First-principles data

r2SCAN meta-GGA gives Cr₂Ta₂C₃ (C2/m, No. 12) a magnitude of the spin contribution to the chromium magnetic moment in the presence of SOC of 1.32 μ_B.
r2SCAN meta-GGA predicts that HgMnS₄C₄N₄ (I4̄, No. 82) has a magnitude of the spin contribution to the manganese magnetic moment in the presence of SOC of 3.92 μ_B.
r2SCAN meta-GGA gives GaPtNiMn (F4̄3m, No. 216) a magnitude of the spin contribution to the manganese magnetic moment in the presence of SOC of 3.86 μ_B, a magnitude of the spin contribution to the nickel magnetic moment in the presence of SOC of 0.56 μ_B, a magnitude of the spin contribution to the platinum magnetic moment in the presence of SOC of 0.23 μ_B and a net μ_spin (SOC) of 4.67 μB per formula unit.
r2SCAN meta-GGA gives Os₃Eu₂B₅ (C2, No. 5) a magnitude of the spin contribution to the europium magnetic moment in the presence of SOC of 6.57 μ_B.
r2SCAN meta-GGA gives InIr₂Fe₄Si (P4̄m2, No. 115) a magnitude of the spin contribution to the iridium magnetic moment in the presence of SOC of 0.37 μ_B and a net μ_spin (SOC) of 11.46 μB per formula unit.
r2SCAN+rVV10 gives U₂Cs₅S₄AtCl₈ (Immm, No. 71) a magnitude of the spin contribution to the uranium magnetic moment in the presence of SOC of 1.76 μ_B.
r2SCAN+rVV10 gives ScPu2Cl6 (C2/m) a magnitude of the spin contribution to the scandium magnetic moment in the presence of SOC of 0.40 μ_B, a magnitude of the spin contribution to the plutonium magnetic moment in the presence of SOC of 5.03 μ_B and a net μ_spin (SOC) of 12.73 μB per formula unit.
r2SCAN meta-GGA gives CrRaN₂ (Cmce, No. 64) a magnitude of the spin contribution to the chromium magnetic moment in the presence of SOC of 1.06 μ_B.